## bare tetragonal W2N(001), of the β-Mo2N type, recoil ejection of N from the surface, kick along the outward normal to the N atom, which has 5 N-W bonds to the surface and is outermost, 1.46 nm² cell at 0 K
r²SCAN molecular dynamics results
remark: not checked against measurements
outward kinetic energy left to the N once it has escaped (estimated after a recoil of 8.519 eV): 0.22 eV
outward kinetic energy left to the N once it has escaped (estimated after a recoil of 11.73 eV): 3.49 eV